Computed values

## GaAlNP (P3m1, no. 156)
RPBE results
remark: doubtful: it includes the strain energy of another functional's geometry
formation energy: -0.4 eV/atom

## Ni₅Pd₃Si₂Ge₆ (Pm, no. 6)
r2SCAN results
formation energy: -0.3 eV/atom

## Pb₃ZrTi₂O₉ (Pm, no. 6)
optB86b-vdW results
remark: doubtful: it includes the strain energy of another functional's geometry
formation energy: -2.6 eV/atom

## TaS₄ (P4/mcc, no. 124)
r2SCAN results
formation energy: -0.6 eV/atom